## tetragonal BaPd2P2(001) (P4/mmm, no. 123), outermost layer a half layer of Ba, subsurface P
r2SCAN results
work function: 1.43 eV

## ω-Zr (P6/mmm), (0001) surface, ending in Zr over 2 Zr
r2SCAN results
work function: 3.17 eV
experimental value: Zr (hcp, P63/mmc): work function = 4.1 eV (298.15 K)

## tetragonal HoOs2Si2(101) (I4/mmm, no. 139), outermost layer Ho, subsurface Os
r2SCAN results
work function: 3.22 eV

## BaIrO2 (Cmcm), (001) surface, ending in half a plane of Ir over BaO2
r2SCAN results
work function: 3.70 eV